DFT results

| Formula | Space group | System | Theory | ²⁵Mg quadrupolar coupling constant C_Q [MHz] | Site spin magnetisation (Voronoi-cell integration) [electrons] | Atomic d spin population ρ_d (PAW sphere) [electrons] |
|---|---|---|---|---|---|---|
| MgO | Fm-3m | Sc on Mg's site, charge 0, spin 1/2, about D4h symmetry, nucleus: Mg with 6 O at 2.10 to 2.11 Å, 2.98 Å from the atom with the most spin, mean of 4 alike | DFT-HSE06 | 0.87 | 0.011 | 0.002 |